Simulation summary

[MGGAC] hexagonal Ti3GaN2 (P63/mmc), at 7.5 GPa: density of states within about 0.4 eV of the Fermi energy = 0.450 states/eV per atom
[MACE-MPA-0 (machine-learned potential)] trigonal Cd3Hg5S4Se4 (P3m1): E_form = -0.3 eV atom⁻¹